DFT results

When GaCuSTe (No. 24) is calculated with PBEsol, the bulk modulus is 68 GPa.
When Cd<sub>4</sub>LaY intermetallic (No. 216) is calculated with HSE06, the bulk modulus is 56 GPa.
When Sn<sub>2</sub>CSi<sub>5</sub> (No. 111) is calculated with SevenNet-0 (machine-learned potential), the bulk modulus is 75 GPa.
We ran PET-OMat-S (machine-learned potential) on NbW<sub>3</sub>C<sub>2</sub>Si<sub>2</sub> (No. 156) and found that its bulk modulus is 225 GPa.
When PbCd3Te4 (Cm) is calculated with PET-OMAD-S (machine-learned potential), the bulk modulus is 26 GPa.
We ran MACE-MPA-0 (machine-learned potential) on CaMgHf2O6 (Imm2) and found that its bulk modulus is 169 GPa.
We ran LDA on HfZnS<sub>2</sub>O (No. 9) and found that its bulk modulus is 129 GPa.
When ordered Mg<sub>0.5</sub>Hg<sub>0.5</sub>S (No. 26) is calculated with PBEsol, the bulk modulus is 58 GPa.
We ran SevenNet-l3i5 (machine-learned potential) on Ge9C (R3m) and found that its bulk modulus is 66 GPa.
We ran PET-OMat-S (machine-learned potential) on the copper cadmium aluminum selenide CuCd<sub>2</sub>AlSe<sub>4</sub> (No. 121) and found that its bulk modulus is 52 GPa.
We ran PBEsol on the titanium tantalum niobium nitride TiTaNb<sub>2</sub>N<sub>4</sub> (No. 99) and found that its bulk modulus is 330 GPa.
We ran r²SCAN on ZnPb<sub>3</sub>SeTe<sub>3</sub> (No. 8) and found that its bulk modulus is 24 GPa.
When the titanium gallium germanide Ti<sub>4</sub>GaGe (No. 123) is calculated with PBEsol, the bulk modulus is 134 GPa.
We ran PET-OMAD-S (machine-learned potential) on ScLuSi<sub>2</sub>O<sub>7</sub> (No. 5) and found that its bulk modulus is 140 GPa.
We ran PBEsol on the barium iridium gold nitride Ba<sub>2</sub>IrAuN (No. 123) and found that its bulk modulus is 73 GPa.
We ran BEEF-vdW on ScAgS2 (P-3m1) and found that its bulk modulus is 65 GPa.
When the lithium zirconium iridium germanide LiZrIrGe (No. 216) is calculated with PBEsol, the bulk modulus is 162 GPa.
We ran PBEsol on IrAlCu<sub>6</sub> intermetallic (No. 123) and found that its bulk modulus is 181 GPa.
We ran SevenNet-0 (machine-learned potential) on ordered Ba<sub>0.5</sub>Sr<sub>0.5</sub>AuSi<sub>2</sub>P<sub>3</sub> (No. 6) and found that its bulk modulus is 32 GPa.
We ran PBEsol on the tantalum tungsten molybdenum silicide TaW<sub>2</sub>MoSi<sub>8</sub> (No. 65) and found that its bulk modulus is 218 GPa.
When ordered Mg<sub>0.4</sub>Cd<sub>0.6</sub>Te (No. 119) is calculated with PBEsol, the bulk modulus is 39 GPa.
When ordered Cd<sub>0.2</sub>Zn<sub>0.8</sub>S (No. 160) is calculated with PET-OMAD-S (machine-learned potential), the bulk modulus is 71 GPa.
We ran MACE-MPA-0 (machine-learned potential) on ordered Cs<sub>1.5</sub>Rb<sub>1.5</sub>Au<sub>2</sub>I (No. 12) and found that its bulk modulus is 9 GPa.
We ran HSE06 on Ta2BP (P63/mmc) and found that its bulk modulus is 240 GPa.